At the r²SCAN+U+rVV10 level, MnCa$_{2}$BaCl$_{8}$ in P2/m, no. 10 shows a hole effective mass along a direction 5° from [101] of 1.5 m_e, an effective mass of holes in the b direction of 7.4 m_e and a hole effective mass along a direction 3° from [10−1] of 28 m_e.
According to r²SCAN+rVV10, Rb2TlInCl4 in P2/m has an effective mass of holes in the b direction of 4.2 m_e, a hole effective mass along a direction 4° from [10−1] of 5.2 m_e and a hole effective mass along a direction 3° from [101] of 6.5 m_e.
At the r²SCAN+rVV10 level, SbF$_{3}$ in Pnma, no. 62 shows a hull distance of 5 meV atom⁻¹, a cohesion energy of 3.87 eV per atom, a crystal density of 4.87 g/cc and a formation energy per atom including spin-orbit coupling of -2.493 eV per atom. Measurements on SbF3 (Ama2) find a cohesive energy of 3.66 eV per atom (heats of formation) and a formation enthalpy of -907 kJ/mol. Measurements on SbF3 (orthorhombic, Ama2) find a density of 4.38 g/cm³ (298 K).
At the r²SCAN+rVV10 shifted to the HSE06 gap level, Hf$_{3}$Ba$_{4}$S$_{10}$ in I4/mmm, no. 139 shows a real part of the refractive index at 589 nm with the electric field perpendicular to c of 2.97 and an index of refraction along c at a wavelength of 589 nm of 2.93.